Simulation summary

- NiAs-type ScTe: Ziman's formula (on r2SCAN's electron-phonon coupling, with PBEsol's spin-orbit correction) rise of the phonon-limited resistivity with temperature at 300 K 0.359 % per K
- rhombohedral intermetallic ScZrNi2Sn2 (No. 160): Ziman's formula (on r2SCAN's electron-phonon coupling, with PBEsol's spin-orbit correction) rise of the phonon-limited resistivity with temperature at 300 K 0.367 % per K
- orthorhombic Hf3Ni4Si4 (hafnium nickel silicide) (No. 71): Ziman's formula (on r2SCAN's electron-phonon coupling, with PBEsol's spin-orbit correction) rise of the phonon-limited resistivity with temperature at 300 K 0.386 % per K
- Hf2ZrC2 (R-3m): Ziman's formula (on r2SCAN's electron-phonon coupling, with PBEsol's spin-orbit correction) rise of the phonon-limited resistivity with temperature at 300 K 0.410 % per K
- cubic intermetallic W3Al (No. 223): Ziman's formula (on r2SCAN's electron-phonon coupling, with PBEsol's spin-orbit correction) rise of the phonon-limited resistivity with temperature at 300 K 0.363 % per K
- LuNi2B2C (I4/mmm): Ziman's formula (on r2SCAN's electron-phonon coupling, with PBEsol's spin-orbit correction) rise of the phonon-limited resistivity with temperature at 300 K 0.411 % per K
- cubic intermetallic Mg3TaIr4 (No. 229), spin-orbit: if heavy: Ziman's formula (on r2SCAN's electron-phonon coupling, with PBEsol's spin-orbit correction) rise of the phonon-limited resistivity with temperature at 300 K 0.360 % per K
- Sc5Bi4Te (I4/m): Ziman's formula (on r2SCAN's electron-phonon coupling, with PBEsol's spin-orbit correction) rise of the phonon-limited resistivity with temperature at 300 K 0.362 % per K
- hexagonal intermetallic Sc3Hf2Pb3 (No. 193): Ziman's formula (on r2SCAN's electron-phonon coupling, with PBEsol's spin-orbit correction) rise of the phonon-limited resistivity with temperature at 300 K 0.352 % per K
- tetragonal Ba10Sb4O3 (No. 139): Ziman's formula (on r2SCAN's electron-phonon coupling, with PBEsol's spin-orbit correction) rise of the phonon-limited resistivity with temperature at 300 K 0.346 % per K
- cubic Sc3TlO (scandium thallium oxide) (No. 221): Ziman's formula (on r2SCAN's electron-phonon coupling, with PBEsol's spin-orbit correction) rise of the phonon-limited resistivity with temperature at 300 K 0.393 % per K
- trigonal ScHf2N3 (scandium hafnium nitride) (No. 164): Ziman's formula (on r2SCAN's electron-phonon coupling, with PBEsol's spin-orbit correction) rise of the phonon-limited resistivity with temperature at 300 K 0.436 % per K
- HfCuGe2 (P4/nmm): Ziman's formula (on r2SCAN's electron-phonon coupling, with PBEsol's spin-orbit correction) rise of the phonon-limited resistivity with temperature at 300 K 0.362 % per K
- orthorhombic intermetallic Th3Pt (No. 63): Ziman's formula (on r2SCAN's electron-phonon coupling, with PBEsol's spin-orbit correction) rise of the phonon-limited resistivity with temperature at 300 K 0.341 % per K
- TaNb12In3 (Pmmm): Ziman's formula (on r2SCAN's electron-phonon coupling, with PBEsol's spin-orbit correction) rise of the phonon-limited resistivity with temperature at 300 K 0.353 % per K
- hexagonal Zr2PbC (zirconium lead carbide) (No. 194), spin-orbit: if heavy: Ziman's formula (on r2SCAN's electron-phonon coupling, with PBEsol's spin-orbit correction) rise of the phonon-limited resistivity with temperature at 300 K 0.380 % per K